Simulation summary

| Formula | Symmetry | Method | Computed min. direct gap [eV] | Hole eff. mass (directional harmonic avg.) [m₀] |
|---|---|---|---|---|
| Ba2PN3 | P-1 | HISS+SOC | 3.583 | 1.557 |